DFT results

Formula	Symmetry	Method	V_zz(Sr) [×10²¹ V/m²]	Quadrupole asymmetry parameter for strontium	Absolute value of the nuclear quadrupole coupling constant of strontium [MHz]	Highest Sr NQR frequency [MHz]	V_zz(Pb) [×10²¹ V/m²]	Quadrupole asymmetry parameter for lead
SrPbI4	P2/m	r2SCAN+rVV10	0.74	0.53	5.49	0.894	1.89	0.66